Simulation summary

Compound	Case	Theory	Mean nearest-neighbour distance [Å]	Thickness t measured between outermost atomic centres [Å]	Separation between a replacement atom and the closest atom in the rest of the thin film [Å]
O1 Zr3	(10-10)-oriented slab, thickness ~8 Å, C replacing the outermost O atoms	PBEsol	2.184	6.659	2.092